Q: What does MGGAC give for a (110)-oriented surface of Au3Sn2Ge2 (C2/m, #12) (11.3 Å thick film)?
A: The E_vac − EF is 4.73 eV.

Q: What does r2SCAN give for a (11-20)-oriented surface of Hf2ZrC2N (P-3m1, #164) (4.9 Å thick film)?
A: The E_vac − EF is 3.40 eV.